We ran r2SCAN+rVV10 on the etch step (*O)2SiF2 + HF(g) + NH3(g) → (*O)SiF3 + *OH + NH3(g) (HF breaking the Si-O back bond, with NH3 as the proton's relay) on α-quartz SiO2(0001) slab terminated with 9.7 fluorine atoms per nm² (1.44 nm² surface cell) (remark: the saddle covers only a later part of the step) and found that its lower limit on the imaginary-mode frequency ν_i at the saddle point is 242 1/cm.
We ran rev-vdW-DF2 on solid Sc(iPr-guan)3 (molecular solid crystallizing in P-1, primitive cell containing 2 formula units) (remark: this method missed its lab check on differences between like compounds) and found that its ΔZPE of sublimation is -3.7 kJ/mol.
When an In atom (bonded to 6 O; 2.13 Å from the defect) at an O vacancy holding one H (charge -1; as H on metal; the missing O was bonded to 4 Zn; nearest metals Zn at 1.5 Å, Zn at 1.7 Å, In at 2.1 Å, Zn at 2.7 Å and Zn at 3.3 Å) in a-InGaZnO (In:Ga:Zn = 1:1:4) is calculated with HSE06 on r2SCAN geometries (remark: such values missed their lab check, which had only other elements; a learned potential made the glass; it may ionize in a larger cell; metals trap two of the electrons, and in HSE06 such forms are almost never as stable as charge +1), the indium-115 quadrupolar coupling C_Q is 300 MHz.
We ran HSE on a rhenium substitutional on indium in zinc blende indium(III) phosphide and found that its zero-phonon line for electron capture in charge state +1 is 0.90 eV, its relaxation energy E_rel (electron capture, initial charge +1) is 0.13 eV, its average phonon energy for electron capture in charge state +1 is 25 meV, its Huang–Rhys factor (lower bound) for electron capture in the +1 charge state is 5.1, its classical electron capture barrier ΔE_b (initial charge +1) is 1.15 eV and its luminescence band maximum for radiative capture of an electron by the defect with charge +1 is 0.77 eV.
We ran r2SCAN+rVV10 on the reaction Hf(NMe2)3* → Hf(NMe2)2* + NMe2* (further dissociation; following Hf(NMe2)4 → Hf(NMe2)3* + NMe2*; the grafted Hf is bonded to one N of the surface) on TiN(100) clean surface (1.16 nm² surface cell) (remark: its electronic state is in doubt) and found that its d(Hf–N) at the TS (bond cleaved) is 3.42 Å and its minimum possible magnitude of the imaginary frequency at the saddle point is 206 1/cm.
We ran r2SCAN+rVV10//rev-vdW-DF2 on atomic O adsorbed on Mo(110) precovered with 12.5 CO per nm² (1.12 nm² cell) (remark: the same calculation in rev-vdW-DF2 missed its lab check on clean surfaces) and found that its reaction energy of formation from gaseous H2O and gaseous H2 is -1.28 eV and its ΔE_ads relative to the clean surface (positive = weaker adsorption) is 0.63 eV.
When a gold substitutional on gallium in indium gallium zinc oxide (InGaZnO4) (space group P2/m, #10) (cation-ordered structure, lowest-energy configuration for each charge state) is calculated with HSE (remark: not checked against measurements), the relaxation volume for q = -1, E_F at the VBM is 10.3 Å³ and the trace of the relaxation volume tensor for q = -1, E_F at the CBM is 6.6 Å³.
When the gas-phase dissociation PCl2(NHtBu)⁻ (in loosely held pieces) → PCl2⁻ + NHtBu is calculated with ωB97M-V//ωB97X-D3(BJ) (remark: not checked against measurements), the 0 K dissociation energy is 2.76 eV.
We ran rev-vdW-DF2 on the reaction SiICH3* → CH3* + SiI* on Si-terminated PtSi(011) (axes b < a < c) and found that its carbon-silicon distance in the activated complex (bond being broken) is 2.19 Å, its magnitude of the TS imaginary frequency with the slab atoms held fixed is 262 1/cm, its net atomic Bader charges summed over the adsorbate in the transition state is 0.05 e and its ΔZPE‡ (forward) is -0.05 eV.
When gaseous IBr (name: iodine monobromide) is calculated with B2GP-PLYP-D3(BJ)//ωB97X-D3(BJ) (remark: not checked against measurements), the vertical IE is 9.63 eV, the adiabatic IP is 9.62 eV and the adiabatic electron affinity (AEA) is 2.58 eV.
We ran r2SCAN+rVV10 on BCl3 adsorbed on H-terminated Si(111), with one H on each top Si atom (molecular adsorbate, areal density 0.87 nm⁻²) and found that its energy cost of deforming the surface to its adsorbed geometry is 0.00 eV, its energy cost of distorting the adsorbate from its free geometry to its adsorbed geometry is 0.00 eV, its interaction energy of the deformed adsorbate and surface is -0.24 eV, its E_c^nl contribution to E_ads is -0.20 eV, its change in vibrational zero-point energy (ZPE) due to adsorption is 0.01 eV and its largest harmonic wavenumber of the adsorbed species is 944 1/cm.
We ran optB88-vdW//rev-vdW-DF2 on Ni(CH3N(CH3)CH2CHN(CH3)CH3)Cl2(ads) on NiSi2(111) (Si termination) (remark: the same calculation in rev-vdW-DF2 missed its lab check; some starts fell apart, so it may be short-lived) and found that its formation energy E_f with respect to solid nickel and gaseous CH4, NH3, HCl and H2 is 4.14 eV.
When BaSnO3 with the perovskite structure (epitaxial (110) film at 0% misfit strain, C2/m symmetry, a_pc ≤ b_pc, single-domain state at 0 K, strain held fixed) is calculated with LDA (remark: not checked against measurements; its symmetry isn't settled), the average static permittivity ⟨ε_s⟩ is 20.4, the static out-of-plane permittivity is 20.4, the static ε_r (E ∥ a) is 20.3, the static dielectric tensor component ε_bb is 20.3 and the static permittivity parallel to the c axis is 20.5.
When a surface O atom (bonded to Ir, and to W of the adsorbate; 0.8 Å above the adsorbate-free surface's top heavy atom) beside intact adsorbed WF6 on Ir(111), with a quarter layer of O in fcc hollows (2×2) (coverage 0.98 per nm²) is calculated with r2SCAN ΔSCF on r2SCAN+rVV10 geometries (remark: its lab check passed, but had no case like this; partly dissociated, with a bond stretched by over 18%; a bond of the surface opens), the binding energy of the O 1s photoemission line (zero at the Fermi level, calibrated using one measured line) is 530.19 eV.
In experiments on NiBe (Pm-3m), a = 2.626 Å (CsCl type (B2)). When nickel beryllide (NiBe) (space group Pm-3m, #221) is calculated with r²SCAN (remark: the lattice has imaginary phonons at 295 K in one or more functionals), the unit cell dimension a is 2.588 Å.
When the reaction O-[C4H12NSi]* + HfCpCl3 → O-Hf(C5H5)Cl2* + [C4H12NSi]Cl (HfCpCl3 = trichloro(cyclopentadienyl)hafnium) at a full inhibitor layer of bis(dimethylamino)dimethylsilane (bound by SiMe2(NMe2)2 + H* → SiC4H12N* + C2H7N; 1.7 per nm²) on a-HfO2 (6.7 OH/nm²) (1.19 nm² supercell) is calculated with ωB97M-V//r2SCAN+rVV10 (remark: not checked against measurements; one patch of a glass that a learned potential made), the ΔE_rxn (separated reactants → adsorbed products) is 0.15 eV and the reaction energy from the separated reactants to the separated products is 0.27 eV.
We ran B2GP-PLYP-D3(BJ)//ωB97X-D3(BJ) on gaseous HfCp(OMe) (name: (cyclopentadienyl)(methoxo)hafnium) (remark: not checked against measurements) and found that its vertical IE is 6.10 eV and its adiabatic IP is 5.82 eV.
We ran r2SCAN+rVV10 on the removal of one surface atom as AlH3(g) on Al(111) + 7.3 H/nm² (adsorbed on the bare surface) (0.83 nm² surface cell) (remark: not checked against measurements; a rebuilt layer, which a real surface needn't reach; an upper bound) and found that its ΔE_removal at the most favorable site found, with any ligands drawn from the surface is 1.74 eV.
We ran r2SCAN ΔSCF on r2SCAN+rVV10 geometries on a surface N atom (bonded to 2 Si, and to In of the adsorbate; 0.3 Å below the adsorbate-free surface's top heavy atom; one of 3 alike) beside reacted InMe3 (split into In (on N) and 3 × CH3 (on Si)) on bare β-Si3N4(0001) (coverage 0.67 per nm²) (remark: its lab check passed, but had no case like this; the surface is metastable, as it has a lower form; other products may be lower) and found that its nitrogen 1s ionisation energy referred to the adsorbate-free surface's vacuum level after calibration against a single measured line is 402.18 eV, its N 1s relative binding energy (substrate line set to zero) is -0.45 eV, its ΔBE_initial(N 1s) vs. substrate peak is -0.10 eV and its N 1s XPS shift due to final-state effects, measured from the substrate's own peak is -0.35 eV.
We ran transition-state theory on RPBE//r2SCAN+rVV10 on the reaction Si2H6(g) → Si2H5* + H* (dissociative adsorption) at the two atoms of one dimer (bare Si and bare Si) on clean Si0.5Ge0.5(001)-(2×1) (2.46 nm² surface cell) (remark: r2SCAN+rVV10 missed its lab check on barriers; one random arrangement of the alloy) and found that its log10 r (r in s⁻¹ per free site), from the gas phase at 1 Torr and 400 °C is -1.4, its log10 r (r in s⁻¹ per free site), from the gas phase at 1 Torr and 600 °C is -0.7, its log10 r (r in s⁻¹ per free site), from the gas phase at 1 Torr and 800 °C is -0.2 and its log10 r (r in s⁻¹ per free site), from the gas phase at 1 Torr and 1000 °C is 0.2.
We ran LDA on wz-GaN with a cation-site Sb concentration of 4.17% (no applied stress, one SQS realization with cell contents Ga46Sb2N48) (remark: not checked against measurements) and found that its stiffened longitudinal acoustic velocity along c is 7.67 km/s.
When surface-bound Mo(NH3)(CO)6 on (001)-oriented, Mo/N-terminated beta-phase Mo2N is calculated with rev-vdW-DF2, the shortest bond between an Mo atom of the adsorbate and an Mo atom of the surface is 2.98 Å, the nearest surface N distance from adsorbate C is 1.45 Å, the nearest surface Mo distance from adsorbate C is 2.10 Å, the nearest surface Mo distance from adsorbate O is 2.12 Å, the longest intra-adsorbate Mo-C bond length is 2.41 Å and the longest intra-adsorbate C-O bond length is 1.37 Å.
When a magnesium substitutional on silicon in 4H-carborundum (1×10²⁰ cm⁻³ defects of charge -2 on quasi-cubic Si sites of the 4H lattice, mean over crystal directions, ignoring scattering by free carriers) is calculated with HSE06 (partly with r2SCAN force constants) + T-matrix and Boltzmann transport (remark: the same calculation in r2SCAN missed its lab check on dopants that give free carriers), the κ_L (300 K, defect mass perturbation only) is 464 W m-1 K-1.
We ran r²SCAN on one F atom replacing one O atom in amorphous In-Ga-Zn oxide (In:Ga:Zn atomic ratio 2:1:2) (site-averaged value) (remark: a learned potential made the glass; not checked against measurements; some sites trap no further electrons; some of its traps are shallow in r2SCAN, and may ionise in a larger cell) and found that its transition level (-1/+1) below E_c is -1.11 eV.